Computed values

r2SCAN predicts that Ni at the Σ3 (111)[1-10] symmetric tilt grain boundary (coherent twin) in fcc Al (1.21 solute atoms per nm²) (remark: this method missed its lab check; the solute's site lies off the boundary plane) has a strongest-binding-site segregation energy, relative to the most stable site in bulk Al (negative if bound) of 0.00 eV.